DFT results

Compound & Space group & Case & Theory & Result \\
\hline
Zn2CdAl2 & I4/mmm & on the lattice of Zn2InAl2 & HSE06 & DOS near EF (about ±0.2 eV) 0.320 states/eV per atom \\
3R-TaS2 & - & uniaxial strain ∥ [0001]: -1% & optB88-vdW & DOS near EF (about ±0.2 eV) 0.802 states/eV per atom; average electron speed at the Fermi level 2.533 10⁵ m/s; ΔE vs. the undeformed cell 0.369 meV per atom; uniaxial tensile stress (negative in compression) -0.613 GPa \\
ordered NiTe0.25S0.75 & #6 & cell parameters taken from Be4TeS3 & r²SCAN & DOS near EF (about ±0.2 eV) 0.740 states/eV per atom \\
ZrNbMo2Ge2 & #99 & - & HSE06 & DOS near EF (about ±0.2 eV) 0.496 states/eV per atom \\